RhMgGe (space group #62) by r2SCAN -> cell volume per atom 16.2 Å^3/atom
Co2La2I (space group #194) by r2SCAN+rVV10 -> cell volume per atom 26.0 Å^3/atom